Simulation summary

## Zn6Se5O [Pm]
HSE06 results
calculated E$_{g}$: 1.2 eV

## W$_{2}$Ti$_{2}$S$_{7}$Se [P3m1], +1.5% isotropic strain within the (0001) plane
OFR2 results
calculated E$_{g}$: 0.0 eV

## YIrP [P$\bar{6}$2m]
PET-OMat-S (machine-learned potential) results
lowest optical phonon frequency at Γ (imaginary shown as negative): 63.74 cm-1

## InB$_{4}$NAs$_{4}$ [R3m]
SG4 results
ΔE$_{f}$: 0.0 eV/atom